Computed values

r2SCAN shifted to the HSE06 gap run on hexagonal Rb2TcH9 (P-62m) finished: onset of direct absorption at 1 per μm = 6.17 eV, calculated onset above band gap = 0.13 eV, onset of direct absorption at 10 per μm = 6.25 eV, direct absorption at 589 nm = 0.00 per μm, efficiency of an ideal solar cell 0.5 μm thick by direct absorption = 0.0 %
r²SCAN run on HfTaSi (I4/mmm) finished: mean interband ε2 from 800 to 2500 nm = 31
r²SCAN run on ScPaVO6 (C2) finished: mean electron mass = 17.00 m_e
r²SCAN run on hexagonal Cu3Zn (P63/mmc) finished: electrons per atom (filled shells, Cu 3d) = 9.8, band centre from the Fermi level (filled shells, Cu 3d) = -3.19 eV, electrons per atom (filled shells, Zn 3d) = 10, band centre from the Fermi level (filled shells, Zn 3d) = -7.66 eV
r²SCAN run on CeYCu2Si2 (P-3m1) finished: net moment = 0.18 μB/atom
r2SCAN+U run on monoclinic K2MnF5·H2O (P21/m) finished: bulk over shear modulus = 1.86, longitudinal sound speed = 3.57 km/s, transverse sound speed = 2.00 km/s, mean sound speed = 2.23 km/s, Debye temperature = 279 K, minimum lattice thermal conductivity = 0.75 W/(m K)
r²SCAN run on cubic ScPdPtAl (F-43m) finished: mean Bader basin volume (Sc) = 9.5 Å³, mean Bader basin volume (Pd) = 20.4 Å³, mean Bader basin volume (Pt) = 25.8 Å³, mean Bader basin volume (Al) = 8.1 Å³
r²SCAN run on monoclinic TlSr2RuO6 (C2/m) finished: mean spins with what they induce (Ru) = 3 μB
r²SCAN run on orthorhombic FeCoB (Pnma) finished: field gradient Vzz (B) = 0.48 ×10²¹ V/m², field gradient's asymmetry (B) = 0.40, quadrupole coupling size (B) = 0.472 MHz, highest NQR line (B) = 0.242 MHz
r2SCAN+U run on tetragonal Rb2NpF8 (I4/mmm) finished: magnetisation = 0.048 T
r2SCAN+rVV10 run on tetragonal SrTe3 (P-421m) finished: elastic constant (C11) = 53.7 GPa, elastic constant (C12) = 32.4 GPa, elastic constant (C13) = 15.9 GPa, elastic constant (C33) = 62.2 GPa, elastic constant (C44) = 19.7 GPa, elastic constant (C66) = 34.3 GPa
r²SCAN run on orthorhombic Zr3IrAl3 (Cmcm) finished: electrons per atom (filled shells, Zr 4d) = 3.1, band centre from the Fermi level (filled shells, Zr 4d) = -1.73 eV, electrons per atom (filled shells, Ir 5d) = 8.1, band centre from the Fermi level (filled shells, Ir 5d) = -3.27 eV, electrons per atom (filled shells, Al 3p) = 2.3, band centre from the Fermi level (filled shells, Al 3p) = -2.88 eV
r2SCAN+U+rVV10 shifted to the HSE06 gap run on trigonal Tl3Mn2SnBr9 (P-3m1) finished: refractive index at 589 nm (across c) = 2.24, refractive index at 589 nm (along c) = 2.28
r2SCAN+U run on triclinic NaFe2(HPO4)(PO4) (P-1) finished: elastic constant (C11) = 84.6 GPa, elastic constant (C12) = 31.9 GPa, elastic constant (C13) = 25.4 GPa, elastic constant (C22) = 62.7 GPa, elastic constant (C23) = 28.5 GPa, elastic constant (C33) = 52.7 GPa
r²SCAN run on Ta4CuP (P4/mcc) finished: absorption of a small sphere in water (400 to 700 nm) = 11 μm²/μm³, absorption of a small sphere in water (700 to 1350 nm) = 4.3 μm²/μm³
r²SCAN run on orthorhombic HfZr3Ti (Cmcm) finished: elastic constant (C44) = 23.6 GPa, elastic constant (C55) = 61.6 GPa, elastic constant (C66) = 37.7 GPa